the reaction CH2CHCHCH2O* → CH2CHCCH2O* + H* on Ru(10-11) by r2SCAN+rVV10//rev-vdW-DF2 (remark: the same calculation in rev-vdW-DF2 missed its lab check) => barrier height from the adsorbed reactant to the transition state 0.15 eV
CH₃CHCH(a) → CH₃CCH(a) + H(a) on the Rh(211) facet by RPBE//rev-vdW-DF2 => barrier height from the adsorbed reactant to the transition state 0.68 eV